Simulation summary

zinc-blende Sn0.5Ge0.5; PBE; energy of formation: 0.0 eV/atom
Hf3ZrC4 (R-3m), -2.25% uniaxial strain along [0001]; PBE; lattice constant a: 3.317 Å; lattice constant c: 31.61 Å; density: 11.16 g/cm³; mean distance to the nearest neighbour: 2.321 Å; shortest distance from C to its first shell of neighbours: 2.317 Å; longest distance from C to its first shell of neighbours: 2.338 Å
SnIn2MgO6 (P-6m2); PBEsol; energy of formation: -1.8 eV/atom
SnSrO2S (P4/mmm); PBEsol; volume: 17 Å³/atom
rock-salt TiN (Fm-3m), +1.5% uniaxial strain along [110], other dimensions held; LDA; density of states within about 0.2 eV of the Fermi level: 0.395 states/eV per atom; mean Fermi velocity: 7.391 10⁵ m/s; energy relative to the unstrained cell: 3.786 meV/atom; uniaxial stress, positive in tension: 8.583 GPa
VAg3O4 (I-42m); r²SCAN; mean electron mass: 0.67 m_e
ZrWSi4 (F222); MACE-MPA-0 (machine-learned potential); bulk modulus: 175 GPa
MgSn3O4 (Amm2); PBE; calculated smallest direct gap: 2.050 eV